a-SiO2 with a surface OH coverage of 4.1 per nm², H2O adsorbed on a full inhibitor layer of HCOOH (bound by HCOOH + OH* → CHO2* + H2O; 4.1 per nm²), supercell area of 1.45 nm²
functional: r2SCAN+rVV10
remark: this method missed its lab check on layers' densities and losses; one patch of a glass that a learned potential made; the reference surface relaxed to a lower form; the slab has a lower form
molecular adsorption energy, E(surface + molecule) − E(surface) − E(molecule): -0.55 eV

amorphous InGaZnO4, O atom (bonded to 2 Ga and 1 Zn; 2.82 Å from the defect) (the lower in coupling of 2 such) at an O vacancy holding one H (charge -1; as H on metal; the missing O was bonded to 2 Ga and 1 Zn; nearest metals Ga at 1.6 Å, Zn at 1.6 Å, Ga at 1.9 Å, Zn at 3.6 Å and Ga at 3.8 Å)
functional: r²SCAN
remark: such values missed their lab check; a learned potential made the glass; metals trap two of the electrons, and in HSE06 such forms are almost never as stable as charge +1; includes a lasting rearrangement of the glass; the sign means little, as η is near 1
C_Q (e²qQ/h) of ¹⁷O: -3.36 MHz
asymmetry η_Q of the quadrupole coupling tensor: 0.99

hydroxylated α-Al2O3(0001), with 15.3 bridging OH per nm², surface Al atom (bonded to 5 O; 1.4 Å below the adsorbate-free surface's top heavy atom) beside the adsorbed product of the step OH* + EtSH → SEt* + H2O, coverage 0.73 per nm²
functional: PBEsol ΔSCF on r2SCAN+rVV10 geometries
remark: its lab check passed, but had no case like this; its calibration, in a metal, may not carry over; the product may have lower forms
E_B(Al 2p3/2) (adsorbate-free surface E_vac = 0, calibrated to one experimental line): 77.70 eV

wurtzite ZnO with Al on 8.33% of the cation sites and compensating vacancies on 4.17% of the cation sites, stress-free, one quasi-random Zn42Al4O48 cell, single domain
functional: LDA
remark: not checked against measurements
elastic stiffness constant C11: 201 GPa
elastic stiffness constant C12: 121 GPa
elastic stiffness constant C13: 106 GPa
elastic stiffness constant C33: 211 GPa
elastic stiffness constant C44: 38 GPa

the reaction AlH(CH3)2Cl* + ScCl2* → AlH(CH3)Cl* + Sc(CH3)Cl2* on Al/Sc-terminated Al3Sc(111)
functional: harmonic transition-state theory on rev-vdW-DF2
remark: this method missed its lab check on barriers; the saddle is only one stage's, and another may be higher; the barrier may be too low, as DFT didn't follow the whole path; DFT didn't follow the whole path
log10 of the site-normalized forward rate constant in s⁻¹ at unit coverages, 200 °C: 8.0
log10 of the site-normalized forward rate constant in s⁻¹ at unit coverages, 300 °C: 8.6
log10 of the site-normalized forward rate constant in s⁻¹ at unit coverages, 400 °C: 9.1
log10 of the reverse reaction rate per site in s⁻¹ at unit coverages and 300 °C: 8.3

In2O3 in the amorphous phase, O atom (bonded to 4 In; 2.72 Å from the defect) at an O vacancy (charge +2; the missing O was bonded to 4 In; nearest metals In at 2.3 Å, In at 2.5 Å, In at 2.5 Å, In at 2.6 Å and In at 3.1 Å)
functional: HSE06 on r2SCAN geometries
remark: such values missed their lab check; a learned potential made the glass
C_Q (e²qQ/h) of ¹⁷O: 2.70 MHz

aqueous-phase Si–C bond cleavage by H2O in a Si(CH3)2(OH)-CH3 cluster model of low-k organosilicate glass, 3 further explicit waters, in pure water, dissociative path
functional: LC-ωPBE-D3(BJ)/SMD//B3LYP-D4
remark: this method missed its lab check; the change with temperature is unreliable
decadic logarithm of the Eyring–Polanyi rate per bond in s⁻¹ at 80 °C in neat water: -18.7
decadic logarithm of the Eyring–Polanyi rate per bond in s⁻¹ at 160 °C in neat water: -14.5

monoclinic ZrO2 (space group #14), Zr self-interstitial (Zr_i), charge +1, spin 1/2, about C1 symmetry, nucleus: Zr with 7 O at 2.06 to 2.33 Å and 1 Zr at 2.57 Å, 2.57 Å from the atom with the most spin
functional: DD-PBE0 on HSE06 geometries
remark: hardly checked against measurements for such a metal; much of the isotropic part may be the PAW potential's error; the isotropic part is numerically unsure by about 3 MHz; the orbital term is left out, and may be large; the isotropic part lacks core polarization
isotropic hyperfine parameter a for zirconium-91: 9.80 MHz

the aqueous equilibrium [Pb(H2O)6]²⁺ + C2H4NO2⁻ ⇌ [Pb(C2H4NO2)(H2O)3]⁺ + 3 H2O, ligand, in any protonation state: glycinate
functional: PBE0-D3(BJ)/SMD//B3LYP-D4 with 12 explicit outer waters
remark: the same calculation in ωB97M-V/SMD missed its lab check; the method's mean absolute error on like measurements is 2.2 log units
log K for binding at 25 °C: 5.6

CH3F on Si-terminated Mo3Si(110)
functional: rev-vdW-DF2
remark: this method missed its lab check on binding energies
ΔG_ads (harmonic approximation, 200 °C, 10 Pa): 0.76 eV
ΔG_ads (harmonic approximation, 300 °C, 10 Pa): 0.96 eV
ΔG_ads (harmonic approximation, 400 °C, 10 Pa): 1.17 eV

gaseous ZrCl4(NMe3), name: tetrachloro(trimethylamine)zirconium
functional: binary-encounter-Bethe (BEB) theory on Hartree-Fock orbitals with an ωB97M-V threshold
remark: not checked against measurements; Hartree-Fock's electronic state may differ from DFT's
Maxwellian EII rate coefficient at kT_e = 2 eV: 3.7e-16 m³/s
Maxwellian EII rate coefficient at kT_e = 3 eV: 3.8e-15 m³/s
Maxwellian EII rate coefficient at kT_e = 5 eV: 2.9e-14 m³/s
Maxwellian EII rate coefficient at kT_e = 10 eV: 1.7e-13 m³/s

vanadium on W's site in free-standing monolayer 2H-WS2
functional: HSE
most stable charge state for E_F at midgap: -1 e
most positive thermodynamically stable charge: 0.00 e
most negative stable charge state: -1 e

OH-terminated m-HfO2(-111) (terminal OH: 2.3 nm⁻², bridging OH: 2.3 nm⁻²), surface O atom (bonded to 3 Hf, and to Hf of the adsorbate; 1.3 Å below the adsorbate-free surface's top heavy atom) beside reacted HfCl4 (split into Cl3Hf (on Hf and O) and Cl (on Hf)), adsorption density 0.76 nm⁻²
functional: HSE06 ΔSCF on r2SCAN+rVV10 geometries
remark: its lab check passed, but had no case like this; other products may be lower
E_B(O 1s) (adsorbate-free surface E_vac = 0, calibrated to one experimental line): 535.71 eV
XPS chemical shift of O 1s from the substrate component: 0.52 eV

Si(100)-(2×1) with Cl-Si-Si-Cl surface dimers (one Cl per dimer atom), reaction Ge2H6 → GeH2(GeH3)* + H* (opening one of the surface's Si-Si bonds), supercell area of 1.18 nm²
functional: ωB97M-V//r2SCAN+rVV10
remark: r2SCAN+rVV10 missed its lab check on barriers; a lower path may exist
activation energy from the adsorbed state: 2.29 eV
TS energy relative to separated reactants: 2.00 eV

NiSi (space group #62), H bound to the Ni vacancy, 1 Ni and 1 Si around the hydrogen atom
functional: r²SCAN
QTAIM atomic charge q(H): -0.40 e
V_Bader(H): 4.7 Å^3

CpTiCl3* + AlH(CH3)2* → CpTiCl2* + AlH(CH3)2Cl* on the Al-terminated γ-TiAl(110) surface
functional: optB88-vdW//rev-vdW-DF2
remark: the same calculation in rev-vdW-DF2 missed its lab check; DFT didn't follow the whole path
E_TS − E_IS, with the reactants adsorbed separately as the initial state: 0.36 eV